DFT results

oxygen vacancy (V_O) close to the interface between amorphous HfO2 and amorphous InGaZn4O7 (0.2 Å from interface 1 in a-HfO2, coordinated by 2 Hf and 1 Zn) was studied in HSE (remark: one site in one model; one charge is only metastable; the defect moves or rebonds away from this site; includes a wider rearrangement of the stack; not converged with the cell's size; a lower structure may be missing; this method missed its lab check; includes rebonding), where its energy of the vertical +1 → +2 charge transition level measured from the valence band edge of amorphous InGaZn4O7 equals 2.14 eV and its configuration coordinate displacement ΔQ for the +2/+1 transition equals 22.4 amu^½ Å.

MoOCl4 adsorbed on a full inhibitor layer of butanethiol (bound by BuSH → C4H9* + S* + ½ H2; 2.7 per nm²), less one molecule per cell, on bare W(110) (1.48 nm² cell) was studied in rev-vdW-DF2//r2SCAN+rVV10 (remark: not checked against measurements), where its adsorption energy for molecular (undissociated) adsorption, negative if favourable equals -4.61 eV.